Calculations on Sc4InN5 [R-3m] with DFT-LDA yield an a-axis length of 3.173 Å, a cell parameter along the c axis of 38.51 Å, a crystal density of 5.411 g/cm3, a nearest-neighbor distance averaged over all atoms of 2.226 Å, a distance from nitrogen to the closest atom in its first coordination shell of 2.205 Å and a longest center-to-vertex distance in the N coordination polyhedron of 2.283 Å.